Formula, Case, Theory, Remark, Result
the aqueous oxidation of the Si-Si bond of SiH(GeH3)(SiH3)-SiH3 (a cluster model of SiGe) by peracetic acid, "3 further explicit waters, etchant at 1 mol/L, one-step oxidation", r2SCAN-D4/SMD//B3LYP-D4, this method missed its lab check; the change with temperature is unreliable, log10 of the Eyring rate constant per bond (s⁻¹) at 80 °C and 1 M etchant 0.4
the aqueous oxidation of the Ge-Ge bond of GeF3-GeH3 (a cluster model of germanium) by HO2⁻, "3 further explicit waters, etchant at 1 mol/L, multistep oxidation", LC-ωPBE-D3(BJ)/SMD//B3LYP-D4, this method missed its lab check; the change with temperature is unreliable; ωB97M-V's barriers for Ge and SiGe are far above those from measured etch rates, log10 of the Eyring rate constant per bond (s⁻¹) at 80 °C and 1 M etchant -5.6
aqueous Ga-P scission with HCl as the etching species (GaCl₂(H₂O)-PH₂ cluster for GaP), "3 additional explicit water molecules, 1 M preassociated etchant, incoming ligand binds to the metal first", PBE0-D3(BJ)/SMD//B3LYP-D4, "this method missed its lab check; the change with temperature is unreliable; the metal has fewer neighbors than in many solids, so may react far more easily than its film; the metal may hold too few waters; ωB97M-V's barriers on metals are below measured ones", common logarithm of the transition-state theory (TST) rate per bond per second with 1 molar pre-associated etchant at 80 °C 8.1
breaking of the Si-N bond by F⁻(aq) in silicon nitride modeled as the cluster SiF₃-N(SiH₃)₂, "associative pathway, 3 additional explicit waters, etchant concentration 1 mol/L", PBE0-D3(BJ)/SMD//B3LYP-D4, this method missed its lab check; the change with temperature is unreliable; ωB97M-V's Si-N barriers are far below those from measured etch rates, log10 of the Eyring rate constant per bond (s⁻¹) at 80 °C and 1 M etchant 4.3
breaking of the Si-N bond by F⁻(aq) in silicon nitride modeled as the cluster Si(OH)₃-NH₂, "associative pathway, 2 additional explicit waters, etchant concentration 1 mol/L", r2SCAN-D4/SMD//B3LYP-D4, this method missed its lab check; the change with temperature is unreliable; ωB97M-V's Si-N barriers are far below those from measured etch rates, log10 of the Eyring rate constant per bond (s⁻¹) at 80 °C and 1 M etchant 6.9
"aqueous cleavage of the Si-O bond of Si(OH)-O at a corner of the cage Si4O6, whose other corners bear H (a cluster model of SiO2) by HF", "associative pathway, 3 additional explicit waters, etchant concentration 1 mol/L", PBE0-D3(BJ)/SMD//B3LYP-D4, this method missed its lab check; the change with temperature is unreliable, log10 of the Eyring rate constant per bond (s⁻¹) at 80 °C and 1 M etchant 4.8
splitting by OH⁻ dissolved in water of the Si-Si bond between adjacent SiH₂ units of the ring SiH₂(SiH₂)₅ (a cluster standing in for amorphous silicon), "associative pathway, 3 additional explicit waters, etchant concentration 1 mol/L", r2SCAN-D4/SMD//B3LYP-D4, this method missed its lab check; the change with temperature is unreliable, log10 of the Eyring rate constant per bond (s⁻¹) at 80 °C and 1 M etchant 3.5
aqueous oxidation of the Si-Si bond of Si(SiH3)2(OH)-SiH3 (a cluster model of silicon) by peracetic acid with HF, "stepwise oxidation mechanism, with 3 additional explicit waters, etchant as a preformed complex at 1 M", r2SCAN-D4/SMD//B3LYP-D4, this method missed its lab check; the change with temperature is unreliable, common logarithm of the transition-state theory (TST) rate per bond per second with 1 molar pre-associated etchant at 80 °C -0.1
aqueous oxidation of the Si-Si bond of SiH(OSiH3)2-SiH3 (a cluster model of silicon's native oxide) by peracetic acid, "stepwise oxidative pathway, 1 M etchant, 3 added explicit waters", r2SCAN-D4/SMD//B3LYP-D4, this method missed its lab check; the change with temperature is unreliable, log10 of the Eyring rate constant per bond (s⁻¹) at 80 °C and 1 M etchant 3.4
cleavage of the Si–O bond by aqueous OH⁻ in the Si(OSiH₃)(OH)F-OSiH₃ cluster model of SiO₂, "associative pathway, 3 additional explicit waters, etchant concentration 1 mol/L", PBE0-D3(BJ)/SMD//B3LYP-D4, this method missed its lab check; the change with temperature is unreliable, log10 of the Eyring rate constant per bond (s⁻¹) at 80 °C and 1 M etchant 3.2
rupture of the silicon–oxygen bond of the low-k organosilicate model compound Si(OSiH₃)₂(CH₃)-OSiH₃ by the OH⁻ anion in an aqueous medium, "associative pathway, 3 additional explicit waters, etchant concentration 1 mol/L", LC-ωPBE-D3(BJ)/SMD//B3LYP-D4, this method missed its lab check; the change with temperature is unreliable, log10 of the Eyring rate constant per bond (s⁻¹) at 80 °C and 1 M etchant 1.4
aqueous cleavage of the B-N bond of B(NH2)(OH)-NHB(NH2)2 (a cluster model of boron nitride) by HF2⁻, "associative pathway, 3 additional explicit waters, etchant concentration 1 mol/L", r2SCAN-D4/SMD//B3LYP-D4, this method missed its lab check; the change with temperature is unreliable, log10 of the Eyring rate constant per bond (s⁻¹) at 80 °C and 1 M etchant 4.7
reaction in water in which HO₂⁻ retains its O–O bond while cleaving the Si–O bond of a Si(OH)₃-OSiH₃ cluster used to model SiO₂, "associative pathway, 3 additional explicit waters, etchant concentration 1 mol/L", PBE0-D3(BJ)/SMD//B3LYP-D4, this method missed its lab check; the change with temperature is unreliable, log10 of the Eyring rate constant per bond (s⁻¹) at 80 °C and 1 M etchant 2.4
aqueous-phase Si–N bond breaking by H₃PO₄ in silicon nitride modeled by the Si(NH₂)₂F-NHSiH₃ cluster, "associative pathway, 4 additional explicit waters, etchant concentration 1 mol/L", r2SCAN-D4/SMD//B3LYP-D4, "this method missed its lab check; the change with temperature is unreliable; probably overstates the barrier, as another protonated group would leave first; ωB97M-V's Si-N barriers are far below those from measured etch rates", log10 of the Eyring rate constant per bond (s⁻¹) at 80 °C and 1 M etchant 8.0; log10 of the Eyring rate constant per bond (s⁻¹) at 160 °C and 1 M etchant 9.1
Ge–O bond cleavage in Ge(OH)₃-OGeH₃ (a cluster model of GeO₂) by HF together with H₃O⁺ in aqueous solution, "with 3 extra water molecules treated explicitly, 1 mol L⁻¹ preassembled etchant, via an associative pathway", PBE0-D3(BJ)/SMD//B3LYP-D4, this method missed its lab check; the change with temperature is unreliable, common logarithm of the transition-state theory (TST) rate per bond per second with 1 molar pre-associated etchant at 80 °C 5.3
Si–O bond cleavage in Si(OH)₂F-OSiH₃ (a cluster model of SiO₂) by H₂O₂ in aqueous solution with the reagent's O–O bond left intact, "associative pathway, 3 additional explicit waters, etchant concentration 1 mol/L", ωB97M-V/C-PCM//B3LYP-D4, this method missed its lab check; the change with temperature is unreliable, log10 of the Eyring rate constant per bond (s⁻¹) at 80 °C and 1 M etchant -0.8